dissociation of adsorbed HCOOH into adsorbed CHOH and O on F-precovered Mo(110) (10.7 F atoms per nm²), in-plane cell area 1.12 nm²; optB88-vdW//rev-vdW-DF2 (remark: the same calculation in rev-vdW-DF2 missed its lab check on clean surfaces' barriers; the layer has a lower arrangement that the search missed; the layer rearranges into a higher form than its reference, and a lower one may exist; the barrier may be far too high, as the top wasn't joined to the reactant; any barrier to entering the layer is left out; no saddle, as the path falls straight to the products); E_max(proposed path) − E(gas-phase reactant) -0.98 eV